When RhLaCN (P4/nmm, tetragonal) is calculated with DFT-r2SCAN, the imaginary part of the interband dielectric function at 0.5 eV is 12, the imaginary part of the interband dielectric function at 0.75 eV is 12, the imaginary part of the interband dielectric function at 1 eV is 8.9, the imaginary part of the interband dielectric function at 1.25 eV is 11, the imaginary part of the interband dielectric function at 1.5 eV is 8.1 and the imaginary part of the interband dielectric function at 2 eV is 6.8. We ran DFT-r2SCAN on SnAl2Rh5Y2 (P4/mbm, tetragonal) and found that its imaginary part of the interband dielectric function at 3 eV is 9.3 and its imaginary part of the interband dielectric function at 5 eV is 11. We ran DFT-r2SCAN on Pd5RhLa6 (Immm, orthorhombic) and found that its imaginary part of the interband dielectric function at 3 eV is 9.7 and its imaginary part of the interband dielectric function at 5 eV is 10. When Ti4Sn2N (Pbam) is calculated with DFT-r2SCAN, the imaginary part of the interband dielectric function at 0.5 eV is 37, the imaginary part of the interband dielectric function at 0.75 eV is 25, the imaginary part of the interband dielectric function at 1 eV is 24, the imaginary part of the interband dielectric function at 1.25 eV is 24, the imaginary part of the interband dielectric function at 1.5 eV is 28 and the imaginary part of the interband dielectric function at 2 eV is 19. We ran DFT-r2SCAN on AuIr3Sr2Sb4 (P-4m2, tetragonal) and found that its imaginary part of the interband dielectric function at 0.5 eV is 55, its imaginary part of the interband dielectric function at 0.75 eV is 41, its imaginary part of the interband dielectric function at 1 eV is 26, its imaginary part of the interband dielectric function at 1.25 eV is 21, its imaginary part of the interband dielectric function at 1.5 eV is 17 and its imaginary part of the interband dielectric function at 2 eV is 9.1. When Ca2MgIr2 (Immm) is calculated with DFT-r2SCAN, the imaginary part of the interband dielectric function at 0.5 eV is 28, the imaginary part of the interband dielectric function at 0.75 eV is 18, the imaginary part of the interband dielectric function at 1 eV is 13, the imaginary part of the interband dielectric function at 1.25 eV is 13, the imaginary part of the interband dielectric function at 1.5 eV is 15 and the imaginary part of the interband dielectric function at 2 eV is 13. When Ga3Pd4MgCa2 (P-4m2, tetragonal) is calculated with DFT-r2SCAN, the imaginary part of the interband dielectric function at 3 eV is 5.5 and the imaginary part of the interband dielectric function at 5 eV is 4.9. When Ta6NbIr (Cmmm) is calculated with DFT-r2SCAN, the imaginary part of the interband dielectric function at 3 eV is 15 and the imaginary part of the interband dielectric function at 5 eV is 15. We ran DFT-r2SCAN on In5Zn2Y4 (P2/m, monoclinic) and found that its imaginary part of the interband dielectric function at 0.5 eV is 75, its imaginary part of the interband dielectric function at 0.75 eV is 41, its imaginary part of the interband dielectric function at 1 eV is 27, its imaginary part of the interband dielectric function at 1.25 eV is 20, its imaginary part of the interband dielectric function at 1.5 eV is 18 and its imaginary part of the interband dielectric function at 2 eV is 19. We ran DFT-r2SCAN on DyPd2In (Fm-3m) and found that its imaginary part of the interband dielectric function at 3 eV is 5.7 and its imaginary part of the interband dielectric function at 5 eV is 8.0. When Pb2AsI (R-3m, rhombohedral) is calculated with r2SCAN+rVV10, the imaginary part of the interband dielectric function at 3 eV is 34 and the imaginary part of the interband dielectric function at 5 eV is 4.4. When InSr3O (P63/mmc, hexagonal) is calculated with r2SCAN+rVV10, the imaginary part of the interband dielectric function at 3 eV is 4.4 and the imaginary part of the interband dielectric function at 5 eV is 4.2. We ran DFT-r2SCAN on ZnRh3Mg3 (Cmmm, orthorhombic) and found that its imaginary part of the interband dielectric function at 0.5 eV is 42, its imaginary part of the interband dielectric function at 0.75 eV is 21, its imaginary part of the interband dielectric function at 1 eV is 16, its imaginary part of the interband dielectric function at 1.25 eV is 14, its imaginary part of the interband dielectric function at 1.5 eV is 17 and its imaginary part of the interband dielectric function at 2 eV is 15. When La4BiSe3 (Pmmm) is calculated with r2SCAN+rVV10, the imaginary part of the interband dielectric function at 0.5 eV is 25, the imaginary part of the interband dielectric function at 0.75 eV is 8.7, the imaginary part of the interband dielectric function at 1 eV is 3.9, the imaginary part of the interband dielectric function at 1.25 eV is 2.4, the imaginary part of the interband dielectric function at 1.5 eV is 2.7 and the imaginary part of the interband dielectric function at 2 eV is 3.8. When MoTaTi (Cm, monoclinic) is calculated with DFT-r2SCAN, the imaginary part of the interband dielectric function at 3 eV is 21 and the imaginary part of the interband dielectric function at 5 eV is 16. We ran DFT-r2SCAN on ZnAuSr (Pnma, orthorhombic) and found that its imaginary part of the interband dielectric function at 3 eV is 6.7 and its imaginary part of the interband dielectric function at 5 eV is 5.6. We ran DFT-r2SCAN on BiSnIn2Au4 (Fmmm, orthorhombic) and found that its imaginary part of the interband dielectric function at 0.5 eV is 104, its imaginary part of the interband dielectric function at 0.75 eV is 38, its imaginary part of the interband dielectric function at 1 eV is 22, its imaginary part of the interband dielectric function at 1.25 eV is 20, its imaginary part of the interband dielectric function at 1.5 eV is 24 and its imaginary part of the interband dielectric function at 2 eV is 25. We ran DFT-r2SCAN on Au6PdMg (Fmmm, orthorhombic) and found that its imaginary part of the interband dielectric function at 0.5 eV is 80, its imaginary part of the interband dielectric function at 0.75 eV is 27, its imaginary part of the interband dielectric function at 1 eV is 11, its imaginary part of the interband dielectric function at 1.25 eV is 7.4, its imaginary part of the interband dielectric function at 1.5 eV is 6.4 and its imaginary part of the interband dielectric function at 2 eV is 8.0. When AlGa2La3 (P4/mmm, tetragonal) is calculated with DFT-r2SCAN, the imaginary part of the interband dielectric function at 0.5 eV is 6.6, the imaginary part of the interband dielectric function at 0.75 eV is 24, the imaginary part of the interband dielectric function at 1 eV is 44, the imaginary part of the interband dielectric function at 1.25 eV is 55, the imaginary part of the interband dielectric function at 1.5 eV is 44 and the imaginary part of the interband dielectric function at 2 eV is 22. We ran DFT-r2SCAN on ZrSc2N2 (Immm, orthorhombic) and found that its imaginary part of the interband dielectric function at 0.5 eV is 18, its imaginary part of the interband dielectric function at 0.75 eV is 15, its imaginary part of the interband dielectric function at 1 eV is 14, its imaginary part of the interband dielectric function at 1.25 eV is 15, its imaginary part of the interband dielectric function at 1.5 eV is 13 and its imaginary part of the interband dielectric function at 2 eV is 14. When Mg2Ca (Fd-3m, cubic) is calculated with DFT-r2SCAN, the imaginary part of the interband dielectric function at 0.5 eV is 63, the imaginary part of the interband dielectric function at 0.75 eV is 53, the imaginary part of the interband dielectric function at 1 eV is 41, the imaginary part of the interband dielectric function at 1.25 eV is 23, the imaginary part of the interband dielectric function at 1.5 eV is 11 and the imaginary part of the interband dielectric function at 2 eV is 4.0. We ran DFT-r2SCAN on SnCuPdNi (F-43m, cubic) and found that its imaginary part of the interband dielectric function at 0.5 eV is 8.3, its imaginary part of the interband dielectric function at 0.75 eV is 3.0, its imaginary part of the interband dielectric function at 1 eV is 3.2, its imaginary part of the interband dielectric function at 1.25 eV is 8.1, its imaginary part of the interband dielectric function at 1.5 eV is 10 and its imaginary part of the interband dielectric function at 2 eV is 10. We ran DFT-r2SCAN on Ga2Ta3 (P4/mbm, tetragonal) and found that its imaginary part of the interband dielectric function at 0.5 eV is 46, its imaginary part of the interband dielectric function at 0.75 eV is 39, its imaginary part of the interband dielectric function at 1 eV is 28, its imaginary part of the interband dielectric function at 1.25 eV is 26, its imaginary part of the interband dielectric function at 1.5 eV is 25 and its imaginary part of the interband dielectric function at 2 eV is 18. When YNb2Si2 (I4/mmm) is calculated with DFT-r2SCAN, the imaginary part of the interband dielectric function at 0.5 eV is 19, the imaginary part of the interband dielectric function at 0.75 eV is 17, the imaginary part of the interband dielectric function at 1 eV is 20, the imaginary part of the interband dielectric function at 1.25 eV is 22, the imaginary part of the interband dielectric function at 1.5 eV is 24 and the imaginary part of the interband dielectric function at 2 eV is 24.